Computed values

amorphous InGaZnO4, In atom (bonded to 5 O; 3.21 Å from the defect) at interstitial H (charge +1; as a hydroxyl; nearest metals In at 2.4 Å, In at 2.7 Å, Zn at 2.8 Å, Ga at 2.8 Å and In at 2.9 Å) by LAK on r2SCAN geometries (remark: such values missed their lab check, which had only other elements; a learned potential made the glass) → ¹¹⁵In quadrupolar coupling constant C_Q -206 MHz
dissociative electron capture by gaseous SnCl$_2$(OH$_2$) to give SnCl(OH$_2$) + Cl⁻ by ωB97M-V//ωB97X-D3(BJ) (remark: not checked against measurements) → minimum energy thermochemically required for the reaction at 0 K 0.59 eV
a Si dangling bond (backed by two N and one O) near the interface of Si4O5N2 on Si(001), 1.9 Å into the amorphous Si4O5N2 from interface 1, total charge 0, reaction: Si• + NH3 → Si-NH2 + H by r2SCAN + transition-state theory with a kT/h prefactor (remark: one path at one site in one model; the bonds that change differ from those named; the released atom ends up bonded, not free; not checked against measurements) → zero-point-corrected log10 of the reverse reaction rate in s⁻¹ at 125 °C -0.9, zero-point-corrected log10 of the reverse reaction rate in s⁻¹ at 400 °C 5.0
c-BN, phosphorus at an interstitial site, defects of charge +1, ignoring scattering from mobile carriers by PBEsol (partly with r2SCAN force constants) + T-matrix and Boltzmann transport (remark: the same calculation in r2SCAN missed its lab check on dopants that give free carriers; the defect's scattering is probably a little low) → lattice thermal conductivity (LTC) with 1 × 10^17 defects/cm^3 at T = 300 K 864 W/(m K), lattice component of the thermal conductivity at 300 K with 1 × 10¹⁸ defects per cm³ 827 W/(m K), lattice thermal conductivity κ$_l$ (300 K, 1e19 defects/cm³) 614 W/(m K), k$_{ph}$ (300 K, defect conc. 1e20 cm⁻³) 247 W/(m K)
gaseous phosphoryl chloride (POCl3), Cl atom (bonded to P; one of 3 alike), isolated gas-phase molecule by r2SCAN on r2SCAN+rVV10 geometries → net Bader charge of the chlorine atom in the ground state -0.57 e, Cl Bader charge (core-hole state, incl. hole charge) 0.12 e
pristine Cu(111), band of the C-C stretch of CH3 bonded to C (mixed with the rock of CH3 bonded to C; skeletal bend at S bonded to C and two Cu; one mode per cell) at the reacting site after the step EtSH → SEt* + H* (EtSH dissociates at a bond to H), slab model with a cell area of 0.9 nm² by rev-vdW-DF2 (remark: not checked against measurements; the product may have lower forms) → surface-normal component of the infrared intensity per cell 0.2 km/mol
dissociation of BF$_2$Br into BFBr and F in the gas phase by B2GP-PLYP-D3(BJ)//ωB97X-D3(BJ) (remark: not checked against measurements) → bond dissociation energy at 0 K 7.11 eV
cyclo[CH2CH2CH2CH2CH2CH2CH2CH] adsorbed on Si-terminated PtSi(011) (axes b < a < c) by optB88-vdW//rev-vdW-DF2 (remark: the same calculation in rev-vdW-DF2 missed its lab check) → formation energy referenced to gas-phase CH$_4$ and H$_2$ 4.44 eV
D0c Pt$_3$Al, geometry optimized at the r²SCAN level by PBEsol (remark: the lattice has imaginary phonons at 295 K in one or more functionals) → resistivity–mean free path product for transport along a, constant-λ approximation 11.9 ×10⁻¹⁶ Ω m², resistivity–mean free path product for transport along c, constant-λ approximation 15.4 ×10⁻¹⁶ Ω m², ρλ (constant λ, from direction-averaged σ) 12.9 ×10⁻¹⁶ Ω m²
Mo(110)-(2×1)-O (θ = 1/2, 3-fold hollow sites), C atom (bonded to 3 H and N; one of 4 alike) of intact adsorbed SiMe2(NMe2)2, adsorbed at a surface density of 0.89 × 10¹⁴ per cm² by PBEsol ΔSCF on r2SCAN+rVV10 geometries (remark: not checked against measurements) → C 1s core-level shift relative to C bonded to 3 H and N in gas-phase SiMe2(NMe2)2 after adding the work function of the adsorbate-free surface -0.57 eV
H$_2$S on unpassivated In$_{0.5}$Ga$_{0.5}$As(110), associative (non-dissociative) adsorption at 0.69 nm⁻² by r2SCAN+rVV10 (remark: this method missed its lab check; the alloy is an ordered stand-in) → E$_{ads}$ (negative for stable adsorption) -0.82 eV
P42/nmc-phase HfO$_2$ with 12.5% La and 6.25% Ti cation substitution, compensated by vacancies on 3.12% of the O sites, zero stress, one Hf$_{26}$La$_4$Ti$_2$O$_{62}$ special quasirandom structure (SQS) by r2SCAN (remark: the same calculation in r2SCAN+rVV10 missed its lab check; the tetragonal cell is distorted, and is tetragonal only on average) → direction-averaged clamped-strain static permittivity 28.1, smallest principal component of the clamped static dielectric tensor 24.2, intermediate principal value of the clamped static dielectric tensor 28.1, maximum principal value of the clamped static dielectric tensor (constant strain) 32.0
CH$_3$CH$_2$OH* → CH$_2$CH$_2$OH* + H* on EtCp-precovered Ru(0001) (1.9 EtCp/nm²), periodic surface cell of 1.59 square nanometres by RPBE//rev-vdW-DF2 (remark: not checked against measurements) → reaction energy with each species adsorbed separately -0.11 eV
gas-phase reaction BH2Me → BH2 + Me by r2SCAN-D4//PBE0-D3(BJ) (remark: not checked against measurements) → reaction enthalpy for bond cleavage at 298 K 415.6 kJ mol⁻¹
pristine Pt(111), reaction Hf(NMe2)4 → Hf(NMe2)3* + NMe2* (Hf(NMe2)4 = tetrakis(dimethylamido)hafnium) at a full inhibitor layer of acetylacetone (enol) (bound by Hacac → C5H7O2* + ½ H2; 2.4 per nm²), surface cell area 1.67 nm², p = 10 Pa by transition-state theory on r2SCAN+rVV10 (remark: not checked against measurements; from a constrained structure, not a true saddle; other bonds change too; the inhibitors move aside, over an unknown barrier; with estimated vibrations) → log10 of the prefactor of the reaction from the adsorbed state in s⁻¹ at 250 °C 11.7, decadic logarithm of the rate coefficient in s⁻¹ for reaction out of the adsorbed state at 250 °C -2.6
Y-doped wurtzite AlN with Y on 25% of cation sites, confined to alternate (0001) planes, fully relaxed Al$_{36}$Y$_{12}$N$_{48}$ supercell by r2SCAN+rVV10 (remark: this method missed its lab check) → thickness-mode electromechanical coupling coefficient kt² 7.4 %
monoclinic As$_2$Se$_3$ [C2/m, #12], chlorine at an interstitial site by r2SCAN+rVV10 with HSE06 band edges (remark: a lower state may be missing; not converged with the cell's size; this method missed its lab check) → (-/+) CTL above the VBM 0.54 eV, (-/+) CTL below the CBM 0.52 eV
Cu adatom on free-standing 1L 1H-WSe$_2$ with a V_W + 3V_Se defect complex of adjacent sites, cut from the upper face, landing site when arriving from above by r2SCAN+rVV10 → Bader effective charge of Cu, positive for electron loss 0.24 e, atomic moment of copper by Hirshfeld analysis 0.03 Bohr magnetons, net spin moment 1 Bohr magnetons, r$_{min}$(Cu–Se) 2.30 Å, r$_{min}$(Cu–W) 2.71 Å
freestanding HfO$_2$ thin film with (111) surfaces and 5 cation layers derived from the cubic P$\bar{4}$3m structure, per face and per 44 Å² cell: 2 O exchanged, each for 2 F by LDA on r2SCAN+rVV10 geometries (remark: not checked against measurements; the film left that phase as it relaxed, and what it became depends on the search) → surface excess energy per unit area, averaged over the top and bottom surfaces and referenced to the crystal and free HF and H$_2$O at 0 K -0.204 J/m², energy with respect to the bulk monoclinic (P21/c) phase and isolated HF and H$_2$O molecules at 0 K 71.1 meV per cation, magnitude of the vacuum potential step across the slab 0.00 eV
the reaction NH2NH* → NHNH* + H* on Ir(111) by harmonic transition-state theory on optB88-vdW//rev-vdW-DF2 (remark: the same calculation in rev-vdW-DF2 missed its lab check on barriers) → base-10 logarithm of the forward reaction rate constant in s⁻¹ at 200 °C 3.9, base-10 logarithm of the forward reaction rate constant in s⁻¹ at 300 °C 5.6, base-10 logarithm of the forward reaction rate constant in s⁻¹ at 400 °C 6.8, log10(k$_{rev}$/s⁻¹) at 300 °C, per site at unit coverages 5.4
TiAlN2 [I41/amd], Ru migration by the vacancy mechanism, an ordered alloy, on N's site, paired with a vacancy of N by optB86b-vdW on r2SCAN geometries (remark: the same calculation in r2SCAN missed its lab check; a lower path may be missing; diffusion in real samples may be far faster) → E$_a$ for diffusion, equilibrium c$_v$, vs. N$_2$ 6.35 eV
pristine W(110), reaction SiH(NMe2)3 → SiH(NMe2)2* + NMe2* (SiH(NMe2)3 = tris(dimethylamino)silane) at a full inhibitor layer of (dimethylamino)trimethylsilane (bound by SiMe3(NMe2) → SiC5H14N* + ½ H2; 2.0 per nm²), surface cell area 1.48 nm², p = 10 Pa by transition-state theory on rev-vdW-DF2//r2SCAN+rVV10 (remark: not checked against measurements; an unconfirmed saddle; other bonds change too; the inhibitors move aside, over an unknown barrier; with estimated vibrations) → decadic logarithm of the rate coefficient in s⁻¹ for reaction out of the adsorbed state at 250 °C -4.6
gas-phase electron-impact reaction e + FNO$_2$ → FNO⁺ + O + 2e with the cation as loosely bound fragments by B2GP-PLYP-D3(BJ)//ωB97X-D3(BJ) (remark: not checked against measurements) → minimum energy thermochemically required for the reaction at 0 K 14.55 eV
the reaction CH2OH* → HCHO* + H* on Hf/N-terminated HfN(100) by harmonic transition-state theory on rev-vdW-DF2 (remark: this method missed its lab check on barriers; the program warned about an electronic state) → base-10 logarithm of the forward reaction rate constant in s⁻¹ at 200 °C 6.7, base-10 logarithm of the forward reaction rate constant in s⁻¹ at 300 °C 7.6, base-10 logarithm of the forward reaction rate constant in s⁻¹ at 400 °C 8.3, log10(k$_{rev}$/s⁻¹) at 300 °C, per site at unit coverages -0.7
lanthanum-doped HfO$_2$, monoclinic P21/c polymorph, 6.25% cation-site substitution, 1.56% of O sites vacant as compensation, ε$_{xx}$ = ε$_{yy}$ = +2% referred to the polar phase's (001) plane, this phase's own lowest-energy orientation, one SQS realization, Hf$_{30}$La$_2$O$_{63}$ by r2SCAN+rVV10 (remark: not checked against measurements) → direction-averaged clamped-strain static permittivity 18.7, static out-of-plane κ at fixed strain, long and twofold axes in the film plane 21.9, average ion-clamped dielectric constant ε$_∞$ 4.54, smallest principal component of the clamped static dielectric tensor 15.7, intermediate principal value of the clamped static dielectric tensor 18.4, maximum principal value of the clamped static dielectric tensor (constant strain) 22.0
an adatom of Cu on free-standing monolayer 1T-PtSe2 by r2SCAN+rVV10 (remark: not checked against measurements) → binding energy of the free neutral atom to the sheet (positive if bound) 2.23 eV
beta-SiC, aluminum dopant on a carbon site, q = +1, S = 2/2, without phonon–carrier scattering, n$_{def}$ = 1×10²⁰ cm⁻³ by r2SCAN + T-matrix and Boltzmann transport (remark: this method missed its lab check on dopants that give free carriers; the defect's scattering is probably a little low; leaves out scattering by the defect's spin or reorientation; rough, as its electronic state depends on the k-points) → average rate of phonon scattering by defects at 2 THz from bond-stiffness changes alone 0.90 ns⁻¹, average rate of phonon scattering by defects at 3 THz from bond-stiffness changes alone 6.1 ns⁻¹, average rate of phonon scattering by defects at 4 THz from bond-stiffness changes alone 32 ns⁻¹, average rate of phonon scattering by defects at 6 THz from bond-stiffness changes alone 450 ns⁻¹, average rate of phonon scattering by defects at 8 THz from bond-stiffness changes alone 240 ns⁻¹, average rate of phonon scattering by defects at 12 THz from bond-stiffness changes alone 140 ns⁻¹
amorphous Si3N4 with 4.3 NH2 and 4.3 NH per nm², O atom (bonded to Ru, and to N of the surface) of intact adsorbed RuO4, coverage 0.86 per nm² by r2SCAN ΔSCF on r2SCAN+rVV10 geometries (remark: not checked against measurements; one small patch, and a learned potential made the glass; the surface is metastable, as it has a lower form; a bond of the surface opens; less sure, as electrons probably drifted into a level that the hole pulls down) → O 1s core-level shift with respect to Ru-bound O in gaseous RuO$_4$ -3.17 eV, final-state effect on the O 1s core-electron binding energy shift from O bonded to Ru in gaseous RuO$_4$ -1.56 eV
the gas-phase dissociative electron attachment e⁻ + SF6 → SF5 + F⁻ by r2SCAN-D4//ωB97X-D3(BJ) (remark: not checked against measurements) → minimum energy thermochemically required for the reaction at 0 K 0.88 eV
InGaZnO4 (R3m) with Nb on 25% of the Ga sites (3.1×10²¹ cm⁻³), crystal with Ga and Zn in separate layers, periodic array of neutral dopants, at the undoped r2SCAN lattice, site symmetry m, no spin-orbit coupling by LAK on r2SCAN geometries (remark: not checked against measurements; another form is close in energy, and other methods may prefer it; dopant states pin the Fermi level, so the carrier count is an estimate) → mag. moment/dopant 1.23 Bohr magnetons, spin magnetic moment at the Nb site 0.89 Bohr magnetons, spin magnetic moment on the atoms coordinating Nb 0.05 Bohr magnetons
α-cristobalite SiO2(101) with 4.9 single silanols per nm², C atom (in C12H34N4Zr; bonded to 3 H and N; C-N 1.45 Å) of reacted Zr(NEtMe)4 (turned into C12H34N4Zr (with H2 from the slab, on O)), coverage 0.61 per nm² by HSE06 ΔSCF on r2SCAN+rVV10 geometries (remark: not checked against measurements; other products may be lower) → C 1s binding energy shift relative to C bonded to 3 H and N in gas-phase TEMAZ 1.22 eV
TiO$_2$ (anatase, 8 f.u. cell, 1 Ge in place of Ti), stress-free, space group P-42m, the ideal anatase cell's axes a ≤ b, single domain at 0 K and fixed strain by LDA (remark: the same calculation in r2SCAN+rVV10 missed its lab check) → mean static relative permittivity 34.6, static k-value in the a direction 40.0, ε$_b$(0) 40.0, static permittivity parallel to the c axis 23.9